GeSiS in #3 was studied in r2SCAN+rVV10, where its ΔHf equals -0.23 eV per atom.
TiTeF8 in #29 was studied in r2SCAN+rVV10, where its ΔHf equals -2.96 eV per atom.
Within r2SCANh, CsAgF6 in #148 is found to have a ΔHf of -1.48 eV per atom.
Within r2SCAN, Zn2HfGeO6 in #14 is found to have a ΔHf of -2.32 eV per atom.
Within r2SCAN, Ti2SiN4 in #6 is found to have a ΔHf of -1.49 eV per atom.
NbF in #1 was studied in r2SCAN, where its ΔHf equals -2.04 eV per atom.
Within r2SCAN, Sc2NiPt2Si2 in #55 is found to have a ΔHf of -1.19 eV per atom.
NiTiB6N6F6 in #149 was studied in r2SCAN+rVV10, where its ΔHf equals -2.08 eV per atom.
NiScAlS4 in #13 was studied in r2SCAN+rVV10, where its ΔHf equals -1.35 eV per atom.
YZrFe3Al in #186 was studied in r2SCAN, where its ΔHf equals -0.19 eV per atom.
Within r2SCAN+rVV10, YBiIrO5 in P21/c is found to have a ΔHf of -1.88 eV per atom.
GaSiSb in Pm was studied in r2SCAN+rVV10, where its ΔHf equals -0.09 eV per atom.